Task: estimate the TPSS result for AgTl2TaO4 (space group Cm, no. 8) (on the lattice of KTl2TaO4).
Answer: calculated band gap E_g 2.77 eV